At the r2SCAN+rVV10 with independent particles and HSE06's gap, at long wavelengths level, chalcostibite CuSbS2 (Pnma) shows a long-wavelength birefringence in the independent-particle approximation of 0.137 and a n(0) (IPA) of 3.35.
In experiments on CaO (Fm-3m), the refractive index is 1.83 (cubic, at 589 nm, light microscopy). According to r2SCAN with independent particles and HSE06's gap, at long wavelengths, B1 CaO has a long-wavelength birefringence in the independent-particle approximation of 0.000 and a n(0) (IPA) of 1.82.
At the r2SCAN with independent particles and HSE06's gap, at long wavelengths level, AgIn2AsTe2 (I-4m2) shows a long-wavelength birefringence in the independent-particle approximation of 0.048 and a n(0) (IPA) of 3.15.
At the r2SCAN+U with independent particles and r2SCAN+U's gap, at long wavelengths level, MgMnSiO4 (Pnma) shows a long-wavelength birefringence in the independent-particle approximation of 0.005 and a n(0) (IPA) of 1.74.
According to r2SCAN with independent particles and HSE06's gap, at long wavelengths, Mg2ZnTe3 (Cc) has a long-wavelength birefringence in the independent-particle approximation of 0.006 and a n(0) (IPA) of 2.41.
According to r2SCAN with independent particles and HSE06's gap, at long wavelengths, orthorhombic Sc2Mo3O12 has a long-wavelength birefringence in the independent-particle approximation of 0.010 and a n(0) (IPA) of 1.86.
At the an independent-particle absorption spectrum (r2SCAN, shifted to HSE06's gap) level, CdZnSb2 (P212121) shows a long-wavelength birefringence in the independent-particle approximation of 0.259, a spread in the absorption edge across light polarizations of 0.30 eV, a n(0) (IPA) of 4.49, an ion-clamped dielectric constant within the independent-particle approximation (IPA) of 20.13 and a calculated absorption onset relative to the band gap of 0.29 eV.
Measurements on Y2Ge2O7 (P43212) find a refractive index of 1.84. At the r2SCAN with independent particles and HSE06's gap, at long wavelengths level, tetragonal Y2Ge2O7 shows a long-wavelength birefringence in the independent-particle approximation of 0.019 and a n(0) (IPA) of 1.81.